Simulation summary

We ran ωB97M-V//ωB97X-D3(BJ) on the formation of the WF4(NCO)⁺/F⁻ ion pair in electron collisions with free WF5(NCO) molecules (remark: not checked against measurements) and found that its minimum energy thermochemically required for the reaction at 0 K is 9.86 eV.

When the etch step (*N)ZrF3 + H2O(g) → *NH + ZrF3(OH)(g) (H2O breaking the last Zr-N back bond; once the site has reacted with 2 HF; Zr in place of the reacting Si atom; the site also has a dative bond to *NH2) on (0001) face of beta-Si3N4 carrying 6.0 NH2 and 6.0 NH groups per square nanometer (in-plane cell area of 1.50 nm²) is calculated with RPBE//r2SCAN+rVV10 (remark: not checked against measurements), the ΔE_ads prior to reaction (< 0 when bound) is -0.03 eV, the overall reaction energy (isolated reactants to isolated products) is -0.14 eV, the relative energy of the adsorbed product state (separated reactants = 0) is -0.37 eV and the desorption energy E_des of the volatile product is 0.23 eV.